{"formula": "W-Ru-Cu-Al compound W2RuCuAl4", "sg": "Pmm2", "case": "neutral Al-site vacancy (V_Al) (next to 6 Al, 2 Ru and 4 W), 32-atom simulation cell", "xc": "DFT (PBEsol)", "density of states within about 0.4 eV of the Fermi energy [states/eV per atom]": 0.508}
{"formula": "Pt4NiCo5", "sg": "Cmmm", "xc": "r²SCAN+rVV10", "mean atomic volume [Å³/atom]": 13}
{"formula": "Cu2BSe3 (100)", "sg": "Cmc21", "case": "16.4 Å thin film", "xc": "PET-OMAD-S (machine-learned potential)", "surface formation energy [J/m^2]": 0.4}
{"formula": "Sr-Ir-Zn compound Sr2IrZn", "sg": "R3m", "case": "(11-20) surface, 15.1 Å thin film", "xc": "r²SCAN+SOC", "density of states within about 0.2 eV of the Fermi energy [states/eV per atom]": 0.654}
{"formula": "2H-gold (11-20)", "case": "7.2 Å thin film", "lab value": "Au (fcc, Fm-3m): mean surface energy = 1.4 J/m²", "xc": "DFT (PBEsol)", "remark": "doubtful", "surface formation energy [J/m^2]": 1.2}
{"formula": "yttrium palladium zinc silicide (Y3PdZn3Si2)", "sg": "P-62m", "case": "(10-10) surface, 17.6 Å thin film", "xc": "DFT-LDA", "density of states within about 0.2 eV of the Fermi energy [states/eV per atom]": 0.482}
{"formula": "chalcopyrite silver aluminum selenide", "sg": "I-42d", "case": "Ga dopant on an Ag site (Ga_Ag), site fraction 1/8", "xc": "MACE-MPA-0 (machine-learned potential)", "substitution energy [eV]": 0.8}
{"formula": "Ag6AsPO6", "sg": "R3", "xc": "HSE06@PBE", "computed energy band gap [eV]": 2.3}
{"formula": "aluminum tin oxide (AlSnO3)", "sg": "P-31m", "case": "Zn dopant on an Al site (Zn_Al), site fraction 1/6", "xc": "DFT (PBEsol)", "total magnetic moment per cell [μ_B]": 1, "maximum local spin moment [μ_B]": 0.146}
{"formula": "strontium rhodium cobalt silicide (SrRhCoSi2)", "sg": "I-4m2", "case": "neutral Rh-on-Co antisite defect (Rh_Co), 25-atom simulation cell", "xc": "DFT (PBEsol)", "density of states within about 0.4 eV of the Fermi energy [states/eV per atom]": 0.416}
{"formula": "MgSc5Se6", "sg": "C2/m", "case": "(010) surface, 5.7 Å film", "xc": "DFT (r2SCAN)", "surface formation energy [J/m^2]": 1.0}
{"formula": "Nb-W-Mo compound Nb3W4Mo", "sg": "P4mm", "case": "(110) surface, 11.2 Å thin film", "xc": "hybrid DFT (HSE06)", "computed energy band gap [eV]": 0.0}